First-principles data

We ran r2SCAN meta-GGA on the Pt_{Ir} defect in Hf2TaIr (P4/mmm) (1 in every 8 substituted) and found that its substitution energy is -0.23 eV.
We ran r2SCAN meta-GGA on the Mg_{Mn} defect in full-Heusler Co2MnGa (1 in every 8 substituted) and found that its substitution energy is 1.33 eV.
When the Bi_{Mo} defect (site 1 of 3) in Ti5Mo3N4 (Pmm2) (1 in every 6 substituted) is calculated with HSE06 hybrid DFT, the substitution energy is 4.02 eV.
When the Al_{Ge} defect (site 1 of 2) in ZrTiGe2O8 (P2) (1 in every 4 substituted) is calculated with TM (remark: doubtful: it includes the strain energy of another functional's geometry), the substitution energy is -1.47 eV.